Computed values

1. SrMn2AsP (space group #107), 600 K: r2SCAN median heat-carrier speed in the most thermally conductive direction 1.6 km s⁻¹, τ_median of heat carriers along the axis of largest κ 2.6 ps
2. Rb2MnP2S6 (space group #14), 300 K: r²SCAN+rVV10 median heat-carrier speed in the most thermally conductive direction 1.7 km s⁻¹, τ_median of heat carriers along the axis of largest κ 1.8 ps